HSE12s+SOC run on tin sulfide Sn3S (R-3c) finished: mean density of states in a window of roughly ±0.2 eV centred on E_F = 0.452 states/eV per atom
GGA-PBEsol run on sodium lithium calcium phosphide Na2Li2CaP2 (R-3m), using the Na2Li2SrP2 cell parameters finished: lowest optical phonon frequency at Γ (imaginary shown as negative) = 114.6 cm-1
GGA-PBEsol run on indium aluminum nitride InAl6N7 (R3m), uniaxial strain ∥ [0001]: +0.5% finished: lowest optical phonon frequency at Γ (imaginary shown as negative) = 66.10 cm-1, relative permittivity ε_r (electronic contribution, averaged over directions) = 5.130, orientationally averaged refractive index in the long-wavelength limit = 2.265
GGA-PBEsol run on BLiO3Zn (P-1) finished: Debye temperature from elastic constants = 447.9 K
PET-OMat-S (machine-learned potential) run on Ti-Co-Al compound Ti2Co3Al (P4/mmm) (remark: without LO-TO splitting) finished: maximum zone-center phonon frequency (no LO-TO splitting) = 363 cm-1
MACE-MPA-0 (machine-learned potential) run on Ca2PbWO6 (C2/m) finished: volume per atom = 15.0 Å3/atom
PET-OMat-S (machine-learned potential) run on cobalt tin antimonide CoSnSb (F-43m) (remark: without LO-TO splitting) finished: maximum zone-center phonon frequency (no LO-TO splitting) = 162 cm-1
r²SCAN run on Ge2IrLaSn (I4mm) finished: density = 9.098 g/cm^3, mean NN distance = 2.664 angstrom, cell length a = 4.587 angstrom, cell length c = 10.33 angstrom, average Ir-site bond length (5 nearest neighbors) = 2.488 angstrom
r²SCAN run on calcium scandium gallium telluride Ca2Sc3GaTe8 (Pm) finished: volume per atom = 33.4 Å3/atom
r²SCAN run on In-Sn-Bi compound In2SnBi2 (C2/m) (remark: doubtful) finished: mean density of states in a window of roughly ±0.2 eV centred on E_F = 0.411 states/eV per atom
r²SCAN run on CdS5SeZn5 (P3m1) finished: directional harmonic mean hole mass ⟨1/m_h*⟩⁻¹ = 0.472 m_0
r2SCAN+rVV10 run on L12 ZrPt3 (Pm-3m), +1.5% biaxial strain in the (001) plane finished: mean density of states in a window of roughly ±0.2 eV centred on E_F = 0.132 states/eV per atom, strain energy = 7.833 meV/atom, avg. in-plane stress (+ = tension) = 5.050 GPa
vdW-DF2 run on Pb2SSe2Sn (P-3m1), (10-10)-plane biaxial strain: +1% finished: strain energy = 1.524 meV/atom, avg. in-plane stress (+ = tension) = 0.777 GPa
HSE run on BiF5ORb2 (I4mm) finished: computed lowest direct band-gap energy E_dir = 3.928 eV
OFR2 run on scandium vanadium fluoride ScVF6 (Fm-3m) finished: volume per atom = 15.2 Å3/atom
HSE run on MnFeNiGa (F-43m), at 5 GPa (remark: doubtful: the run may have ended in a false, metastable or unconverged electronic or spin state) finished: lowest optical phonon frequency at Γ (imaginary shown as negative) = -125.3 cm-1